Crystal & Symmetry & System & Theory & Remark & Result \\
\hline
C & Fd-3m & Be on C's site next to O on C's site, charge -1, spin 1/2, about Cs symmetry, nucleus: C with 4 C at 1.54 to 1.55 Å, 2.52 Å from the atom with the most spin, mean of 2 alike & r²SCAN on HSE06 geometries & in a test radical the isotropic part was over 25% off the all-electron value & isotropic ¹³C hyperfine coupling constant 13.0 MHz; dipolar ¹³C hyperfine coupling constant T (A∥ = a_iso + 2T) 1.43 MHz \\
4H-SiC & #186 & Si(C)–Ti(Si) complex, 4H polytype, charge +3, spin 1/2, on the quasi-cubic site of C and the quasi-cubic site of Si, about Cs symmetry, nucleus: C with 4 Si at 1.88 to 1.91 Å, 3.21 Å from the atom with the most spin, mean of 2 alike & DD-PBE0 on HSE06 geometries & the ground state is unsure & isotropic ¹³C hyperfine coupling constant 32.5 MHz; dipolar ¹³C hyperfine coupling constant T (A∥ = a_iso + 2T) 5.39 MHz; integrated spin magnetization in the atom's Voronoi volume 0.055 electrons \\